Computed values

According to PBE0-D3(BJ), the gas-phase reaction MnCp(CO)2(PF3) → MnCp(CO)2 + PF3 has a Mn-P internuclear distance to the outgoing ligand in the undissociated reactant of 2.074 angstrom, a total Wiberg-Mayer bond order to the leaving ligand of 0.83, a relaxed force constant of the bond that breaks of 265 N/m, a Σq_Bader over the atoms of the leaving ligand, reactant state of -0.06 e and an electronic dissociation energy with fragments kept at their geometries in the reactant of 239 kJ mol⁻¹. According to PBE0-D3(BJ), the gas-phase reaction MnCp(CO)2(PH3) → MnCp(CO)2 + PH3 has a Mn-P internuclear distance to the outgoing ligand in the undissociated reactant of 2.171 angstrom, a total Wiberg-Mayer bond order to the leaving ligand of 0.64, a relaxed force constant of the bond that breaks of 190 N/m, a Σq_Bader over the atoms of the leaving ligand, reactant state of 0.11 e and an electronic dissociation energy with fragments kept at their geometries in the reactant of 198 kJ mol⁻¹.